DFT results

Formula & Symmetry & Functional & DOS near E_F (about ±0.4 eV) [states/eV per atom] & Mixing energy relative to Cu₃Al and Ni₃Al in the Fm3̄m structure [meV atom⁻¹] \\
\hline
CuNi11Al4 & Pm-3m & PBE & 0.840 & -16.25 \\